Within ωB97M-V/C-PCM//B3LYP-D4, the aqueous cleavage of the Si-N bond of Si(NH2)2F-NHSiH3 (a cluster model of silicon nitride) by H3PO4 (2 further explicit waters, etchant at 1 mol/L, associative path) (remark: this method missed its lab check; probably overstates the barrier, as another protonated group would leave first; ωB97M-V's Si-N barriers are far below those from measured etch rates) is found to have a Gibbs energy of activation at 25 °C taken as the largest increase from the reactants or any preceding minimum of 23.6 kJ/mol and a log10 of the per-bond transition state theory rate in s⁻¹ at 25 °C in 1 M etchant of 8.7.
Within LC-ωPBE-D3(BJ)/SMD//B3LYP-D4, the NH3-promoted aqueous-phase hydrolysis of the Si-O linkage in the Si(OSiH3)F2-OSiH3 cluster representing SiO2 (3 further explicit waters, etchant at 1 mol/L, an alternative to the lowest path found, associative path) (remark: this method missed its lab check) is found to have a Gibbs energy of activation at 25 °C taken as the largest increase from the reactants or any preceding minimum of 60.0 kJ/mol.
Within ωB97M-V/C-PCM//B3LYP-D4, ethylenediamine-mediated hydrolysis of the Si–O linkage in the SiO2 model compound SiF3-OSi(OH)3 under aqueous conditions (3 further explicit waters, etchant at 1 mol/L, an alternative to the lowest path found, associative path) (remark: this method missed its lab check) is found to have a Gibbs energy of activation at 25 °C taken as the largest increase from the reactants or any preceding minimum of 41.7 kJ/mol.
the aqueous cleavage of the Si-N bond of Si(NHSiH3)3-NH2 (a cluster model of silicon nitride) by water (helped by HF) (3 further explicit waters, etchant at 1 mol/L, associative path) was studied in LC-ωPBE-D3(BJ)/SMD//B3LYP-D4 (remark: this method missed its lab check; ωB97M-V's Si-N barriers are far below those from measured etch rates), where its activation free energy at 25 °C (largest rise from the reactants or any earlier minimum, on or off the pathway) equals 77.2 kJ/mol and its log10 of the per-bond transition state theory rate in s⁻¹ at 25 °C in 1 M etchant equals -0.7.
Within LC-ωPBE-D3(BJ)/SMD//B3LYP-D4, the aqueous Ge–Si oxidation reaction between H2O2 and the GeH(GeH3)2–SiH3 molecular cluster model of SiGe (3 further explicit waters, etchant at 1 mol/L, multistep oxidation) (remark: this method missed its lab check; ωB97M-V's barriers for Ge and SiGe are far above those from measured etch rates) is found to have a Gibbs energy of activation at 25 °C taken as the largest increase from the reactants or any preceding minimum of 151.1 kJ/mol and a log10 of the per-bond transition state theory rate in s⁻¹ at 25 °C in 1 M etchant of -13.7.
Within PBE0-D3(BJ)/SMD//B3LYP-D4, the aqueous cleavage of the Ge-H bond of GeH(GeH3)2-H (a cluster model of germanium) by HF with acetic acid (3 further explicit waters, etchant at 1 mol/L, its parts already together, direct path with no adduct) (remark: this method missed its lab check; ωB97M-V's barriers for Ge and SiGe are far above those from measured etch rates) is found to have a Gibbs energy of activation at 25 °C taken as the largest increase from the reactants or any preceding minimum of 130.2 kJ/mol and a log₁₀(k_TST/s⁻¹) per bond (25 °C, [preassociated etchant] = 1 M) of -10.0.
Within ωB97M-V/SMD//B3LYP-D4, the aqueous cleavage of the Si-O bond of Si(CH2SiH3)(OH)2-OSiH3 (a cluster model of a low-k film or a silane's monolayer) by H3PO4 (3 further explicit waters, etchant at 1 mol/L, an alternative to the lowest path found, associative path) (remark: this method missed its lab check) is found to have a Gibbs energy of activation at 25 °C taken as the largest increase from the reactants or any preceding minimum of 89.9 kJ/mol.
Within ωB97M-V/C-PCM//B3LYP-D4, the aqueous cleavage of the Si-N bond of Si(NHSiH3)2F-NHSiH3 (a cluster model of silicon nitride) by water (helped by H2PO4⁻) (3 further explicit waters, etchant at 1 mol/L, an alternative to the lowest path found, associative path) (remark: this method missed its lab check; ωB97M-V's Si-N barriers are far below those from measured etch rates) is found to have a Gibbs energy of activation at 25 °C taken as the largest increase from the reactants or any preceding minimum of 57.2 kJ/mol.
the wet-etch step in which aqueous HF2⁻ breaks the Si-Ge bond of the SiGe cluster model SiH2(OH)-Ge(SiH3)3 (3 further explicit waters, etchant at 1 mol/L, associative path) was studied in PBE0-D3(BJ)/SMD//B3LYP-D4 (remark: this method missed its lab check; rough, as its top isn't a saddle; ωB97M-V's barriers for Ge and SiGe are far above those from measured etch rates), where its Gibbs energy of activation at 25 °C taken as the largest increase from the reactants or any preceding minimum equals 67.9 kJ/mol and its log10 of the per-bond transition state theory rate in s⁻¹ at 25 °C in 1 M etchant equals 0.9.
Within PBE0-D3(BJ)/SMD//B3LYP-D4, H2O2-induced Ge–Si bond oxidation with F⁻ participation in aqueous medium for a cluster mimicking SiGe (GeH2(SiH3)-SiH3) (3 further explicit waters, etchant at 1 mol/L, its parts already together, an alternative to the lowest path found, multistep oxidation) (remark: this method missed its lab check; ωB97M-V's barriers for Ge and SiGe are far above those from measured etch rates) is found to have a Gibbs energy of activation at 25 °C taken as the largest increase from the reactants or any preceding minimum of 91.0 kJ/mol.
Within PBE0-D3(BJ)/SMD//B3LYP-D4, the aqueous cleavage of the Si-O bond of Si-OH at a corner of the cube Si8O12, whose other corners bear H (a cluster model of SiO2) by HF with H3O⁺ (3 further explicit waters, etchant at 1 mol/L, its parts already together, associative path) (remark: this method missed its lab check) is found to have a Gibbs energy of activation at 25 °C taken as the largest increase from the reactants or any preceding minimum of 74.5 kJ/mol and a log₁₀(k_TST/s⁻¹) per bond (25 °C, [preassociated etchant] = 1 M) of -0.3.
Within ωB97M-V/SMD//B3LYP-D4, aqueous-phase HF attack on a Ge(GeH3)(OH)2–H cluster representing germanium with cleavage of the Ge–H bond (3 further explicit waters, etchant at 1 mol/L, associative path) (remark: this method missed its lab check; ωB97M-V's barriers for Ge and SiGe are far above those from measured etch rates) is found to have a Gibbs energy of activation at 25 °C taken as the largest increase from the reactants or any preceding minimum of 119.5 kJ/mol, a log10 of the per-bond transition state theory rate in s⁻¹ at 25 °C in 1 M etchant of -8.1 and a per-bond log_10(k_TST/L mol⁻¹ s⁻¹) at 25 °C in the dilute limit of -8.1.
aqueous Si-Ge scission with HF as the etching species (SiH2F-GeH3 cluster for SiGe) (3 further explicit waters, etchant at 1 mol/L, associative path) was studied in DLPNO-CCSD(T)/CBS//B3LYP-D4 plus ωB97M-V/SMD solvation (remark: this method missed its lab check; ωB97M-V's barriers for Ge and SiGe are far above those from measured etch rates), where its Gibbs energy of activation at 25 °C taken as the largest increase from the reactants or any preceding minimum equals 78.1 kJ/mol and its log10 of the per-bond transition state theory rate in s⁻¹ at 25 °C in 1 M etchant equals -0.9.
Within r2SCAN-D4/SMD//B3LYP-D4, the aqueous cleavage of the Si-H bond of Si(SiH3)(NH2)(OH)-H (a cluster model of silicon with nitrogen) by F⁻ (3 further explicit waters, etchant at 1 mol/L, an alternative to the lowest path found, associative path) (remark: this method missed its lab check) is found to have a Gibbs energy of activation at 25 °C taken as the largest increase from the reactants or any preceding minimum of 67.6 kJ/mol.
Within ωB97M-V/C-PCM//B3LYP-D4, the aqueous scission of the silicon–oxygen bond in Si(OH)3-OSiH3 (a molecular model for SiO2) by HF in the presence of H3O⁺ (3 further explicit waters, etchant at 1 mol/L, its parts already together, associative path) (remark: this method missed its lab check) is found to have a Gibbs energy of activation at 25 °C taken as the largest increase from the reactants or any preceding minimum of 73.5 kJ/mol and a log₁₀(k_TST/s⁻¹) per bond (25 °C, [preassociated etchant] = 1 M) of -0.1.
Within ωB97M-V/C-PCM//B3LYP-D4, the aqueous cleavage of the Si-O bond of Si(OH)2-O in the ring Si(OH)2O(Si(OH)2O)3 (a cluster model of SiO2) by water (3 further explicit waters, in pure water, associative path) (remark: this method missed its lab check) is found to have a Gibbs energy of activation at 25 °C taken as the largest increase from the reactants or any preceding minimum of 90.2 kJ/mol and a log10(k_Eyring/s⁻¹) per bond at 25 °C in pure water of -3.0.